Simulation summary

At the MEAM (force field) level, Co6FeMn5 (Cmmm) shows a bulk modulus of 183 GPa. According to r²SCAN+SOC, AgZr4 (I4/mmm) has a density of states within about 0.4 eV of the Fermi level of 0.955 states/eV per atom. According to r²SCAN+D3(BJ), the (110) surface of BeGeSb2 (I-42d) (4.1 Å film) has an ionization energy of 5.04 eV. According to vdW-DF2, the (001) surface of BiLuO4 (P2/c) (8.1 Å film) (remark: doubtful: it includes the strain energy of another functional's geometry) has a surface energy of 0.96 J/m².